Computed values

| compound | case | functional | remark | result |
|---|---|---|---|---|
| reaction Ti(CH3)2Cp2* → Ti(CH3)2(Cp)* + (Cp)* on Si/Ti-terminated C54-TiSi2(131) (axes a < b < c) | - | RPBE//rev-vdW-DF2 | only an estimate, as no saddle converged | intrinsic activation energy of the surface step, from the adsorbed reactant 1.20 eV; transition-state energy referenced to the vapour-phase reactant 0.75 eV |
| SiH3SiH2SiH2 adsorbed on the Si-terminated (110) face of Mo3Si after preadsorption of 3.7 PF3 species per nm² | surface cell area 1.35 nm² | RPBE//rev-vdW-DF2 | the same calculation in rev-vdW-DF2 missed its lab check on clean surfaces; an adsorbate has partly split | change in adsorption energy relative to the clean surface (positive = weaker binding) 1.35 eV |
| bare silicon (001) surface with a 2×1 reconstruction | gain peak (mostly the Ge-H stretch of GeH bonded to three Si) in the infrared difference spectrum (after less before, reacting groups only, field normal to the surface, 20 cm-1 line width) of the step NH3(g) → NH2* + H* (at neighbouring atoms of two dimers in one row (bare Ge and bare Ge)), cell area 2.4 nm² | r²SCAN+rVV10 | the product may have lower forms | band position (harmonic approximation) 2104 1/cm |
| formation of CH3CCHC* and H* from adsorbed CH3CHCHC on (010)-oriented ScSi with Sc/Si surface termination (Miller indices for c < a < b) | - | r²SCAN+rVV10//rev-vdW-DF2 | not checked against measurements | reaction energy with each species adsorbed separately -0.12 eV |